Calculated properties

L12 Ni3Pt in Pm-3m
functional: DFT-PBE
remark: doubtful: it includes the strain energy of another functional's geometry
E_f: -0.05 eV/atom

MgLaLuSe4 in I4mm
functional: r2SCAN+rVV10
remark: doubtful: it includes the strain energy of another functional's geometry
E_f: -1.67 eV/atom

Pt7Sb in Fm-3m
functional: DFT-PBE
E_f: -0.09 eV/atom

orthorhombic P2TeO8 in Pnnm, no. 58
functional: DFT-PBE
E_f: -1.51 eV/atom

SnGe3I8 in P-6m2
functional: rev-vdW-DF2
E_f: -0.56 eV/atom

B4N3P in Imm2
functional: PBE+D3
remark: doubtful: it includes the strain energy of another functional's geometry
E_f: -0.53 eV/atom

tetragonal cobalt nickel cadmium nitride (Co3Ni3Cd2N2) in P-4m2, no. 115
functional: BLYP
remark: doubtful: it includes the strain energy of another functional's geometry
E_f: 0.03 eV/atom

monoclinic GaB3N2As2 in Cm, no. 8
functional: r2SCAN+D3(BJ)
remark: doubtful: it includes the strain energy of another functional's geometry
E_f: -0.24 eV/atom

LuTaO4 in P-4m2
functional: WC
remark: doubtful: it includes the strain energy of another functional's geometry
E_f: -3.23 eV/atom

cubic SnSi3C4 in P-43m, no. 215
functional: DFT-PBE
E_f: 0.08 eV/atom

antiperovskite GaMn3C
functional: DFT-PBEsol
E_f: -0.17 eV/atom

La2Ag4ZnGa in R-3m
functional: DFT-PBE
E_f: -0.24 eV/atom

orthorhombic ZnCdSeS in I212121, no. 24
functional: DFT-PBEsol
E_f: -0.62 eV/atom

InSbTe3 in C2/m
functional: r2SCAN+D3(BJ)
E_f: -0.26 eV/atom

double perovskite WCoBa2O6
functional: DFT (LDA)
remark: doubtful: it includes the strain energy of another functional's geometry
E_f: -2.78 eV/atom

orthorhombic Li3GeC2 in Imm2, no. 44
functional: DFT-PBEsol
remark: doubtful: it includes the strain energy of another functional's geometry
E_f: 0.38 eV/atom

orthorhombic intermetallic AuPtAl4 in Cccm, no. 66
functional: PET-OMat-S (machine-learned potential)
E_f: -0.47 eV/atom

PbCdTe2 in R3m
functional: DFT-PBE
E_f: -0.32 eV/atom

hexagonal lead magnesium selenide (PbMgSe2) in P-6m2, no. 187
functional: DFT (LDA)
remark: doubtful: it includes the strain energy of another functional's geometry
E_f: -0.53 eV/atom

rhombohedral ZnMgNI in R3m, no. 160
functional: SevenNet-0 (machine-learned potential)
E_f: -0.31 eV/atom

trigonal NbSn3S5Se3 in P3m1, no. 156
functional: r2SCAN+D3(BJ)
E_f: -0.42 eV/atom

trigonal Ta6CN2 in P312, no. 149
functional: DFT (r2SCAN)
remark: doubtful: it includes the strain energy of another functional's geometry
E_f: -0.93 eV/atom

GeCP2H5I3 in Amm2
functional: PET-OMAD-S (machine-learned potential)
remark: doubtful: it relaxed to a cell whose proportions differ from the given one's by over 8%
E_f: 0.07 eV/atom

HfSiC2 in P3m1
functional: LAK
E_f: -0.18 eV/atom